Crystal  Space group  Case  Functional  Remark  Result
YLuNBi  P4/nmm  -  vdW-DF2  -  density of states N(E) averaged over approximately EF ± 0.4 eV 0.120 states/eV per atom
TiHf₂Mg₂  I4/mmm  point defect Cu_{Mg}, 1 in 10  r2SCAN+SOC  -  density of states N(E) averaged over approximately EF ± 0.4 eV 0.758 states/eV per atom
Ni₂CoV  P4/mmm  -  HSE06  doubtful: the average over energy may be far from the value at the Fermi level itself, and can even change the other way  density of states N(E) averaged over approximately EF ± 0.4 eV 0.510 states/eV per atom
YSr₂S₃  P3̄m1  point defect V_{Y}⁰, 24-atom cell  HSE12s+SOC  -  density of states N(E) averaged over approximately EF ± 0.4 eV 0.165 states/eV per atom
Sr3Zn8Ga3  P-1  neutral Ga vacancy (5-fold site), 28-atom cell  PBEsol  -  density of states N(E) averaged over approximately EF ± 0.4 eV 0.409 states/eV per atom
Sc3In2Al  P4/mmm  neutral Sc vacancy (next to 8 In and 4 Sc), 24-atom cell  LAK  -  density of states N(E) averaged over approximately EF ± 0.4 eV 0.627 states/eV per atom
Sc₈C₃O  R3̄m  -  r2SCAN  -  density of states N(E) averaged over approximately EF ± 0.4 eV 0.595 states/eV per atom
γ-Nb₄N₃  I4/mmm  point defect Mg_{Nb} (4-fold site), 1 in 20  N12  -  density of states N(E) averaged over approximately EF ± 0.4 eV 0.418 states/eV per atom
AlScGe  P4/nmm  point defect Al_{Ge}⁰, 24-atom cell  PBEsol  -  density of states N(E) averaged over approximately EF ± 0.4 eV 0.493 states/eV per atom
Ga₇Fe₅Sc  Imm2  -  MGGAC  -  density of states N(E) averaged over approximately EF ± 0.4 eV 0.418 states/eV per atom; spin polarisation in the vicinity of the Fermi level -21.77 %; maximum spin magnetic moment on a single atom 2.735 μ_B
La6IrTe2  P31m  Cl substituting for Te, 1 in 6  optPBE-vdW  -  density of states N(E) averaged over approximately EF ± 0.4 eV 1.084 states/eV per atom
NiPt₃  P6̄m2  point defect V_{Pt}⁰ (next to 3 Ni and 9 Pt), 36-atom cell  r2SCAN+rVV10  doubtful: the cells may be in different spin or electronic states, so their differences needn't come from the stated change  density of states N(E) averaged over approximately EF ± 0.4 eV 0.979 states/eV per atom; spin polarisation in the vicinity of the Fermi level -25.26 %; net spin magnetic moment per cell 16.03 μ_B; maximum spin magnetic moment on a single atom 1.205 μ_B
PtLaGe₃  Fmm2  -  LDA  -  density of states N(E) averaged over approximately EF ± 0.4 eV 0.293 states/eV per atom
Sn₂Ag₆Sr  P4/mmm  point defect Pd_{Ag} (14-fold site), 1 in 24  HSE06  -  density of states N(E) averaged over approximately EF ± 0.4 eV 0.259 states/eV per atom
Cr₂C  R3̄m  point defect P_{C}, 14.3% P  HSE12s  -  density of states N(E) averaged over approximately EF ± 0.4 eV 0.495 states/eV per atom
Pd₅Si  Cmcm  point defect V_{Pd}⁰ (next to 11 Pd and 1 Si), 36-atom cell  vdW-DF-cx  -  density of states N(E) averaged over approximately EF ± 0.4 eV 0.732 states/eV per atom
Cu₂ScSi  Cmcm  point defect V_{Cu}⁰, 32-atom cell  HSE06  -  density of states N(E) averaged over approximately EF ± 0.4 eV 0.339 states/eV per atom
W₄Te₃Se₉  P1  -  r2SCAN  -  density of states N(E) averaged over approximately EF ± 0.4 eV 0.387 states/eV per atom
Hf₃S₄Te₂  P3m1  point defect V_{Hf}⁰ (site 2 of 3), 36-atom cell  r2SCAN+D3(BJ)  doubtful: the cell, or its vacuum, may be too small for this result  density of states N(E) averaged over approximately EF ± 0.4 eV 0.175 states/eV per atom
Pd₁₆In₂Ti₉  Cm  close pair  r2SCAN  -  density of states N(E) averaged over approximately EF ± 0.4 eV 0.472 states/eV per atom; binding energy Eb of the defect pair (negative for attraction) 0.796 eV
CuPd₂  I4/mmm  point defect Zn_{Cu}, 1 in 9  HSE06  doubtful  density of states N(E) averaged over approximately EF ± 0.4 eV 0.496 states/eV per atom
La2AsSb  R-3m  Bi substituting for Sb, 1 in 7  PBEsol  -  density of states N(E) averaged over approximately EF ± 0.4 eV 0.216 states/eV per atom
Hf4TiCN4  I4/m  neutral N interstitial, 30-atom cell  r2SCAN  -  density of states N(E) averaged over approximately EF ± 0.4 eV 0.312 states/eV per atom
Nb₂Ti  I4/mmm  point defect Nb_{Ti}⁰, 27-atom cell  r2SCAN+SOC  -  density of states N(E) averaged over approximately EF ± 0.4 eV 1.498 states/eV per atom
BaMgAgGa  R3m  neutral Mg-on-Ba antisite, 32-atom cell  PBEsol  -  density of states N(E) averaged over approximately EF ± 0.4 eV 0.562 states/eV per atom
Zr₅Sb₄  P6₃/mcm  -  vdW-DF  -  density of states N(E) averaged over approximately EF ± 0.4 eV 0.606 states/eV per atom
Zn₃Ni₄Ge  Fmmm  -  LAK  -  density of states N(E) averaged over approximately EF ± 0.4 eV 0.467 states/eV per atom
RuCr₃V₄  Pmmm  -  LDA  -  density of states N(E) averaged over approximately EF ± 0.4 eV 0.690 states/eV per atom
Rh₃Ti₂Mg  P4/mmm  point defect Ti_{Rh}⁰ (next to 4 Mg, 6 Rh and 4 Ti), 24-atom cell  optB86b-vdW  -  density of states N(E) averaged over approximately EF ± 0.4 eV 0.840 states/eV per atom
Co₈RhS₈  I4/mmm  -  HISS  doubtful: the cell isn't fully relaxed  density of states N(E) averaged over approximately EF ± 0.4 eV 0.278 states/eV per atom
AlAuHf  P31m  -  vdW-DF-cx  -  density of states N(E) averaged over approximately EF ± 0.4 eV 0.491 states/eV per atom
B2 IrAl  Pm-3m  Pd substituting for Ir, 1 in 16  HSE12  -  density of states N(E) averaged over approximately EF ± 0.4 eV 0.198 states/eV per atom